OH-terminated α-cristobalite SiO₂(101) with 4.9 single Si-OH groups per nm², band of the Si-O stretch of O bonded to Si and Zn (mixed with the Zn-O stretch of O bonded to Si and Zn; one mode per cell) at the reacting site before the step Zn-O-H* + HfCl4 → Zn-O-HfCl3* + HCl (earlier: ZnMe2 binds at O-H and loses Me as CH4, then H2O replaces the grafted group's Me with OH, releasing CH4), in-plane cell area of 1.6 nm²; rev-vdW-DF2; d_avg of the bonds involved in the stretching mode 1.600 Å
(1̄11) face of monoclinic-phase HfO₂ hydroxylated to 2.3 terminal and 2.3 bridging OH nm⁻² with 2.3 coadsorbed H₂O nm⁻², C atom (bonded to 3 H and C; one of 4 alike) of intact adsorbed Hf(NEtMe)4, 0.76 nm⁻² coverage; r2SCAN ΔSCF on r2SCAN+rVV10 geometries (remark: its lab check passed, but had no case like this; at best metastable, as a reacted form is lower; a bond of the surface opens); binding energy Eb of the carbon 1s level with respect to the vacuum level of the surface without adsorbates (calibrated to one measured line) 289.61 eV